Calculated properties

1. Zr3Pd2PtIn3 (P-62m), on the lattice of Ti3Pd2PtIn3: HSE06 calculated band gap 0.00 eV
2. hexagonal Y₃PdNiCuSi₃ (P6̄): SevenNet-0 (machine-learned potential) (remark: without LO-TO splitting) highest zone-center phonon 269 cm-1
3. tetragonal RbMnCl₃ (P4/mbm), all spins aligned parallel: PBEsol magnetic moment 1.00 μB/atom
4. cubic ZrRuCoAl (F4̄3m): r2SCAN calculated band gap 0.00 eV